Boltzmann equation in r2SCAN predicts that Zn2Sn2Sb3P (C2, no. 5) has a r2SCAN BTE coherent share of κ_lat at 300 K of 0.55 %, a ratio of κL in the most conductive direction to that in the least conductive at 300 K (Boltzmann transport, r²SCAN) of 1.08, a lowest directional κL at 300 K (r2SCAN, phonon BTE) of 9.98 W/(m·K), an average frequency-normalised phonon linewidth at 300 K (Boltzmann transport, r2SCAN) of 0.74 % and a r²SCAN-calculated mean κph at 300 K of 10.4 W/(m·K).

Boltzmann equation in r2SCAN predicts that monoclinic silver monoxide has a r2SCAN BTE coherent share of κ_lat at 300 K of 2.47 %, a ratio of κL in the most conductive direction to that in the least conductive at 300 K (Boltzmann transport, r²SCAN) of 1.56, a lowest directional κL at 300 K (r2SCAN, phonon BTE) of 5.30 W/(m·K), an average frequency-normalised phonon linewidth at 300 K (Boltzmann transport, r2SCAN) of 1.40 %, an orientation-averaged phonon thermal conductivity at 300 K from r²SCAN Boltzmann transport calculations of 6.65 W/(m·K) and a r2SCAN orientationally averaged lattice thermal conductivity κ_lat for 50 nm grains at 300 K of 4.6 W/(m·K).

Boltzmann equation in r2SCAN+rVV10 gives CrTeBr (Pmmn) a r2SCAN BTE coherent share of κ_lat at 300 K of 0.59 % and a mean phonon Γ/ω (r2SCAN+vdW, 300 K) of 1.1 %.

Boltzmann equation in r2SCAN+rVV10 gives Ga4SiSb2Se (I-42m, no. 121) a r2SCAN BTE coherent share of κ_lat at 300 K of 0.96 %, a ratio of κL in the most conductive direction to that in the least conductive at 300 K (Boltzmann transport, r²SCAN) of 1.17, a lowest directional κL at 300 K (r2SCAN, phonon BTE) of 8.88 W/(m·K), an average frequency-normalised phonon linewidth at 300 K (Boltzmann transport, r2SCAN) of 0.83 % and an orientation-averaged phonon thermal conductivity at 300 K from r²SCAN Boltzmann transport calculations of 9.87 W/(m·K).

Boltzmann equation in r2SCAN predicts that ilmenite-type ZnTiO3 (R-3) has a r2SCAN BTE coherent share of κ_lat at 300 K of 9.00 %, a ratio of κL in the most conductive direction to that in the least conductive at 300 K (Boltzmann transport, r²SCAN) of 1.23, a lowest directional κL at 300 K (r2SCAN, phonon BTE) of 5.23 W/(m·K), an average frequency-normalised phonon linewidth at 300 K (Boltzmann transport, r2SCAN) of 3.20 % and a r²SCAN-calculated mean κph at 300 K of 6 W/(m·K).

Boltzmann equation in r2SCAN gives orthorhombic perovskite neodymium scandium oxide a r2SCAN BTE coherent share of κ_lat at 300 K of 7.93 %, a ratio of κL in the most conductive direction to that in the least conductive at 300 K (Boltzmann transport, r²SCAN) of 1.13, a lowest directional κL at 300 K (r2SCAN, phonon BTE) of 4.96 W/(m·K), a mean relative phonon linewidth at 300 K (r2SCAN) of 2.4 % and a r²SCAN-calculated mean κph at 300 K of 5.21 W/(m·K).

Boltzmann equation in r2SCAN predicts that YIr2O6 (P-31m, no. 162) has a r2SCAN BTE coherent share of κ_lat at 300 K of 2.00 % and a mean relative phonon linewidth at 300 K (r2SCAN) of 1.0 %.

Boltzmann equation in r2SCAN+rVV10 predicts that IrSb2 (P21/c, no. 14) has a r2SCAN BTE coherent share of κ_lat at 300 K of 0.37 %, a ratio of κL in the most conductive direction to that in the least conductive at 300 K (Boltzmann transport, r²SCAN) of 1.29, a lowest directional κL at 300 K (r2SCAN, phonon BTE) of 16.70 W/(m·K), an average frequency-normalised phonon linewidth at 300 K (Boltzmann transport, r2SCAN) of 0.22 % and a r²SCAN+rVV10 κl,avg at T = 300 K of 19.76 W/(m·K).

Boltzmann equation in r2SCAN+rVV10 predicts that Cu2MgGeTe4 (I-42m, no. 121) has a r2SCAN BTE coherent share of κ_lat at 300 K of 1.23 %, a κ_lat anisotropy (most conductive over least conductive direction) at T = 300 K in r2SCAN with a dispersion correction of 1.28, a lowest directional κL at 300 K (r2SCAN+vdW) of 5.22 W/(m·K), a mean phonon Γ/ω (r2SCAN+vdW, 300 K) of 1.3 % and an orientation-averaged phonon thermal conductivity at 300 K from r²SCAN Boltzmann transport calculations of 6.19 W/(m·K).

Boltzmann equation in r2SCAN gives BaZnO2 (P3121) a r2SCAN BTE coherent share of κ_lat at 300 K of 9.33 %, a ratio of κL in the most conductive direction to that in the least conductive at 300 K (Boltzmann transport, r²SCAN) of 1.15, a lowest directional κL at 300 K (r2SCAN, phonon BTE) of 2.74 W/(m·K), an average frequency-normalised phonon linewidth at 300 K (Boltzmann transport, r2SCAN) of 3.16 % and an orientation-averaged phonon thermal conductivity at 300 K from r²SCAN Boltzmann transport calculations of 2.88 W/(m·K).

Boltzmann equation in r2SCAN+rVV10 gives RbAuS3 (C2/c, no. 15) a r2SCAN BTE coherent share of κ_lat at 300 K of 25.48 %, a ratio of κL in the most conductive direction to that in the least conductive at 300 K (Boltzmann transport, r²SCAN) of 2.91, a lowest directional κL at 300 K (r2SCAN, phonon BTE) of 0.34 W/(m·K), an average frequency-normalised phonon linewidth at 300 K (Boltzmann transport, r2SCAN) of 7.25 % and an orientation-averaged phonon thermal conductivity at 300 K from r²SCAN Boltzmann transport calculations of 0.57 W/(m·K).

Boltzmann equation in r2SCAN predicts that PtSnO4 (I41md, no. 109) has a r2SCAN BTE coherent share of κ_lat at 300 K of 2.37 %, a ratio of the largest to the smallest principal lattice thermal conductivity at 300 K calculated with r2SCAN of 1.48, a smallest principal value of the lattice thermal conductivity tensor at 300 K calculated with the r²SCAN functional of 16.86 W/(m·K), a mean relative phonon linewidth at 300 K (r2SCAN) of 0.8 % and an orientation-averaged phonon thermal conductivity at 300 K from r²SCAN Boltzmann transport calculations of 19.54 W/(m·K).

Boltzmann equation in r2SCAN gives Cu2ZnIn2S5 (Cm, no. 8) a r2SCAN BTE coherent share of κ_lat at 300 K of 1.65 %, a ratio of κL in the most conductive direction to that in the least conductive at 300 K (Boltzmann transport, r²SCAN) of 1.17, a lowest directional κL at 300 K (r2SCAN, phonon BTE) of 7.56 W/(m·K), an average frequency-normalised phonon linewidth at 300 K (Boltzmann transport, r2SCAN) of 2.14 % and a r²SCAN-calculated mean κph at 300 K of 8.08 W/(m·K).

Boltzmann equation in r2SCAN predicts that LaYO2(O2) (Cm) has a r2SCAN BTE coherent share of κ_lat at 300 K of 2.13 %, a ratio of κL in the most conductive direction to that in the least conductive at 300 K (Boltzmann transport, r²SCAN) of 1.36, a lowest directional κL at 300 K (r2SCAN, phonon BTE) of 6.88 W/(m·K), an average frequency-normalised phonon linewidth at 300 K (Boltzmann transport, r2SCAN) of 1.91 % and a r²SCAN-calculated mean κph at 300 K of 8.5 W/(m·K).

Boltzmann equation in r2SCAN gives Mg3MnTe4 (P-4m2) a r2SCAN BTE coherent share of κ_lat at 300 K of 1.00 % and a mean relative phonon linewidth at 300 K (r2SCAN) of 0.9 %.

Boltzmann equation in r2SCAN predicts that La(CN2)Cl (P21/m, no. 11) has a r2SCAN BTE coherent share of κ_lat at 300 K of 5.37 %, a ratio of κL in the most conductive direction to that in the least conductive at 300 K (Boltzmann transport, r²SCAN) of 1.53, a lowest directional κL at 300 K (r2SCAN, phonon BTE) of 2.76 W/(m·K), an average frequency-normalised phonon linewidth at 300 K (Boltzmann transport, r2SCAN) of 1.98 %, an orientation-averaged phonon thermal conductivity at 300 K from r²SCAN Boltzmann transport calculations of 3.67 W/(m·K) and a r2SCAN orientationally averaged lattice thermal conductivity κ_lat for 20 nm grains at 300 K of 1.93 W/(m·K).